Simulation summary

We ran transition-state theory on r2SCAN+rVV10 (no better than guessing on published processes) on the initial uptake of bis(ethylcyclopentadienyl)ruthenium after the inhibitor chlorotrimethylsilane (100 Pa; a layer with a one-molecule gap in each cell wherever it stays) on adsorbate-free Ru(0001) against non-crystalline Si$_3$N$_4$ with 4.3 NH$_2$ and 4.3 NH per square nanometre (precursor partial pressure 10 Pa) (remark: this method missed its lab check on sticking probabilities; first steps on ideal surfaces, not a film's selectivity; one patch of a glass that a learned potential made; the slab has a lower form; this approach missed its lab check on selectivity; uptake on Ru(0001) may be too high; uptake on Si3N4 is rough) and found that its log10 of the uptake rate ratio of Ru(0001) to Si$_3$N$_4$ at 150 °C is 24.2, its log10 of the uptake rate ratio of Ru(0001) to Si$_3$N$_4$ at 250 °C is 20.6 and its log10 of the uptake rate ratio of Ru(0001) to Si$_3$N$_4$ at 350 °C is 18.1.